[r2SCAN] TiIrPdGa intermetallic (space group I-4m2): Ir-site Vzz = -8.04 ×10²¹ V/m², electric field gradient asymmetry η at the iridium nucleus = 0.00
[r2SCAN] HfZrMo intermetallic (space group I4mm): Mo-site Vzz = 4.86 ×10²¹ V/m², modulus of the molybdenum nuclear quadrupole coupling e²Qq/h = 2.59 MHz, position of the highest-frequency peak in the molybdenum NQR spectrum = 0.776 MHz
[r2SCAN] Ag2AuZn8 intermetallic (space group C2/m): Au-site Vzz = 25.8 ×10²¹ V/m², electric field gradient asymmetry η at the gold nucleus = 0.49, modulus of the gold nuclear quadrupole coupling e²Qq/h = 341 MHz, position of the highest-frequency peak in the gold NQR spectrum = 177 MHz
[r2SCAN] Hf4NbIr3 (space group I4/mmm): Hf-site Vzz = -6.49 ×10²¹ V/m², electric field gradient asymmetry η at the hafnium nucleus = 0.35, modulus of the hafnium nuclear quadrupole coupling e²Qq/h = 529 MHz, position of the highest-frequency peak in the hafnium NQR spectrum = 112 MHz
[r2SCAN] Y3Ir2PtSn3 (space group P-62m): Pt-site Vzz = 7.70 ×10²¹ V/m², electric field gradient asymmetry η at the platinum nucleus = 0.00
[r2SCAN] Zr4IrPd intermetallic (space group P4/mcc): Ir-site Vzz = -21.7 ×10²¹ V/m², electric field gradient asymmetry η at the iridium nucleus = 0.00
[r2SCAN] W2CoPt intermetallic (space group I4/mmm): W-site Vzz = 4.38 ×10²¹ V/m², Co-site Vzz = -0.03 ×10²¹ V/m², Pt-site Vzz = -14.4 ×10²¹ V/m², electric field gradient asymmetry η at the platinum nucleus = 0.00
[r2SCAN] Au2Ga2Bi intermetallic (space group I4/mmm): Au-site Vzz = -14.6 ×10²¹ V/m², electric field gradient asymmetry η at the gold nucleus = 0.00, modulus of the gold nuclear quadrupole coupling e²Qq/h = 194 MHz, position of the highest-frequency peak in the gold NQR spectrum = 96.8 MHz
[r²SCAN+rVV10] europium gold antimonide (EuAuSb) (space group P63/mmc): Au-site Vzz = 34.5 ×10²¹ V/m², electric field gradient asymmetry η at the gold nucleus = 0.00
[r2SCAN] TaRhPt intermetallic (space group Imm2): Ta-site Vzz = 5.50 ×10²¹ V/m², modulus of the tantalum nuclear quadrupole coupling e²Qq/h = 422 MHz, position of the highest-frequency peak in the tantalum NQR spectrum = 86.0 MHz
[r2SCAN] yttrium aluminum silicide (Y3Al3Si) (space group Imm2): Si-site Vzz = 1.11 ×10²¹ V/m²
[r2SCAN] CaPtAuAl5 intermetallic (space group Imm2): Pt-site Vzz = -3.07 ×10²¹ V/m², electric field gradient asymmetry η at the platinum nucleus = 0.58
[r2SCAN] Ba3AgZn (space group C2/m): Ag-site Vzz = -4.17 ×10²¹ V/m², electric field gradient asymmetry η at the silver nucleus = 0.16, Zn-site Vzz = -4.30 ×10²¹ V/m², electric field gradient asymmetry η at the zinc nucleus = 0.74, modulus of the zinc nuclear quadrupole coupling e²Qq/h = 12.7 MHz, position of the highest-frequency peak in the zinc NQR spectrum = 3.50 MHz
[r²SCAN+rVV10] BaPtAgBi2 intermetallic (space group P4/nmm): Pt-site Vzz = -7.79 ×10²¹ V/m², electric field gradient asymmetry η at the platinum nucleus = 0.00
[r2SCAN] SrMg2PtAu intermetallic (space group I4mm): Pt-site Vzz = -18.9 ×10²¹ V/m², electric field gradient asymmetry η at the platinum nucleus = 0.00, Au-site Vzz = -26.4 ×10²¹ V/m², electric field gradient asymmetry η at the gold nucleus = 0.00
[r2SCAN] Mg2Zr3NiIr2Al (space group Amm2): Ir-site Vzz = 31.6 ×10²¹ V/m², electric field gradient asymmetry η at the iridium nucleus = 0.43, modulus of the iridium nuclear quadrupole coupling e²Qq/h = 624 MHz, position of the highest-frequency peak in the iridium NQR spectrum = 321 MHz